With OFR2, we obtain for Zr2CoAs4 in P-4m2 a volume per atom of 17.7 Å3/atom.
With SevenNet-l3i5 (machine-learned potential), we obtain for MgBi2O6 in C2/m a volume per atom of 14.5 Å3/atom.
With DFT (r2SCAN), we obtain for LaYNi2 in Pm a volume per atom of 21.3 Å3/atom.
With DFT (PBEsol), we obtain for stannite-type CuZn2InS4 a volume per atom of 20.0 Å3/atom.